DFT results

| compound | symmetry | case | theory | remark | electron effective mass [m_e] | experiment |
|---|---|---|---|---|---|---|
| SnHgAg2SSe3 | Cm, monoclinic | - | HSE06 | - | 0.06 | - |
| anti-La2O3-type magnesium nitride | - | -1.5% isotropic strain within the (11-20) plane | r²SCAN | - | 0.21 | - |
| Ga4In3P3As4 | R3m, rhombohedral | - | r²SCAN | doubtful: the gap is so narrow that the bands may be inverted | 0.05 | - |
| LuAgMo2O8 | P-3m1 | at 5 GPa | HSE06 | doubtful | 1.93 | - |
| hexagonal zinc telluride | P6_3mc, hexagonal | -1.6% isotropic strain within the (10-10) plane | HSE06 | - | 0.15 | unstrained ZnTe (F-43m): electron mass 0.12 m_e (weighted average over directions) |
| Mo3S4Se2 | Cm | +3% biaxial strain in the (001) plane, other dimensions held | OFR2 | doubtful | 0.66 | - |
| NbGaBa2O6 | P4/mmm, tetragonal | - | r²SCAN | doubtful | 0.45 | - |
| monoclinic benzene (C6H6) | P2_1/c, monoclinic | +3% (001) biaxial strain, out-of-plane dimension fixed | HSE06+D3 | doubtful | 1.51 | - |